Crystal & System & Functional & Remark & Reaction energy (from the separated reactants to the adsorbed products, with the surface annealed) [eV] \\
\hline
bare Ir(111) & reaction aniline → C6H6N* + H* (by C-H scission), 1.02 nm² cell & r2SCAN+rVV10 & not checked against measurements & -2.24 \\